r2SCAN+U gives AlNiO4Zn (space group C2/c) a root-mean-square displacement of zinc atoms along a at 298 K of 0.068 Å, a square root of the b-axis mean-square displacement of Zn at 298 K of 0.067 Å, a √⟨u_c²⟩ of Zn at 298 K of 0.067 Å, a root-mean-square displacement of nickel atoms along a at 298 K of 0.053 Å, a square root of the b-axis mean-square displacement of Ni at 298 K of 0.052 Å and a √⟨u_c²⟩ of Ni at 298 K of 0.056 Å.
r2SCAN predicts that AlOF (space group Pnma) has a root-mean-square displacement of aluminum atoms along a at 298 K of 0.062 Å, a square root of the b-axis mean-square displacement of Al at 298 K of 0.067 Å, a √⟨u_c²⟩ of Al at 298 K of 0.069 Å, a root-mean-square displacement of oxygen atoms along a at 298 K of 0.067 Å, a square root of the b-axis mean-square displacement of O at 298 K of 0.069 Å and a √⟨u_c²⟩ of O at 298 K of 0.078 Å.
r2SCAN predicts that F3KOTe (space group P4_2/n) has a √⟨u_c²⟩ of K at 298 K of 0.140 Å, a √⟨u_⊥c²⟩ of K at 298 K of 0.180 Å, a √⟨u_c²⟩ of Te at 298 K of 0.125 Å, a √⟨u_⊥c²⟩ of Te at 298 K of 0.116 Å, a √⟨u_c²⟩ of O at 298 K of 0.117 Å and a √⟨u_⊥c²⟩ of O at 298 K of 0.146 Å.
r2SCAN predicts that BaFMnP (space group P4/nmm) has a √⟨u_c²⟩ of Ba at 298 K of 0.091 Å, a √⟨u_⊥c²⟩ of Ba at 298 K of 0.091 Å, a √⟨u_c²⟩ of Mn at 298 K of 0.094 Å, a √⟨u_⊥c²⟩ of Mn at 298 K of 0.084 Å, a √⟨u_c²⟩ of P at 298 K of 0.091 Å and a √⟨u_⊥c²⟩ of P at 298 K of 0.086 Å.
r2SCAN+U gives AgMo3O14P2 (space group P2_1/m) a root-mean-square displacement of silver atoms along a at 298 K of 0.141 Å, a square root of the b-axis mean-square displacement of Ag at 298 K of 0.154 Å, a √⟨u_c²⟩ of Ag at 298 K of 0.137 Å, a root-mean-square displacement of molybdenum atoms along a at 298 K of 0.083 Å, a square root of the b-axis mean-square displacement of Mo at 298 K of 0.081 Å and a √⟨u_c²⟩ of Mo at 298 K of 0.078 Å.
r2SCAN predicts that D019 Mn3Ga (space group P63/mmc) has a √⟨u_c²⟩ of Mn at 298 K of 0.078 Å, a √⟨u_⊥c²⟩ of Mn at 298 K of 0.084 Å, a √⟨u_c²⟩ of Ga at 298 K of 0.075 Å and a √⟨u_⊥c²⟩ of Ga at 298 K of 0.082 Å.
r2SCAN predicts that Dy3CuSiS7 (space group P63) has a √⟨u_c²⟩ of Dy at 298 K of 0.090 Å, a √⟨u_⊥c²⟩ of Dy at 298 K of 0.082 Å, a √⟨u_c²⟩ of Cu at 298 K of 0.129 Å, a √⟨u_⊥c²⟩ of Cu at 298 K of 0.087 Å, a √⟨u_c²⟩ of Si at 298 K of 0.072 Å and a √⟨u_⊥c²⟩ of Si at 298 K of 0.081 Å.
r2SCAN predicts that BaGe3Rh (space group I4mm) has a √⟨u_c²⟩ of Ba at 298 K of 0.085 Å, a √⟨u_⊥c²⟩ of Ba at 298 K of 0.085 Å, a √⟨u_c²⟩ of Rh at 298 K of 0.073 Å, a √⟨u_⊥c²⟩ of Rh at 298 K of 0.077 Å, a √⟨u_c²⟩ of Ge at 298 K of 0.087 Å and a √⟨u_⊥c²⟩ of Ge at 298 K of 0.095 Å.
r2SCAN+U gives AgFeO2 (space group C2/c) a root-mean-square displacement of silver atoms along a at 298 K of 0.082 Å, a square root of the b-axis mean-square displacement of Ag at 298 K of 0.157 Å, a √⟨u_c²⟩ of Ag at 298 K of 0.089 Å, a root-mean-square displacement of iron atoms along a at 298 K of 0.085 Å, a square root of the b-axis mean-square displacement of Fe at 298 K of 0.068 Å and a √⟨u_c²⟩ of Fe at 298 K of 0.071 Å.
r2SCAN gives Ge(TeO3)2 (space group P21/c) a root-mean-square displacement of oxygen atoms along a at 298 K of 0.096 Å, a square root of the b-axis mean-square displacement of O at 298 K of 0.103 Å and a √⟨u_c²⟩ of O at 298 K of 0.104 Å.
r2SCAN+U gives MoO4Sc (space group Pbcn) a root-mean-square displacement of oxygen atoms along a at 298 K of 0.078 Å, a square root of the b-axis mean-square displacement of O at 298 K of 0.076 Å and a √⟨u_c²⟩ of O at 298 K of 0.073 Å.
r2SCAN gives MnPRh (space group P-62m) a √⟨u_c²⟩ of Mn at 298 K of 0.074 Å, a √⟨u_⊥c²⟩ of Mn at 298 K of 0.087 Å, a √⟨u_c²⟩ of Rh at 298 K of 0.082 Å, a √⟨u_⊥c²⟩ of Rh at 298 K of 0.066 Å, a √⟨u_c²⟩ of P at 298 K of 0.074 Å and a √⟨u_⊥c²⟩ of P at 298 K of 0.069 Å.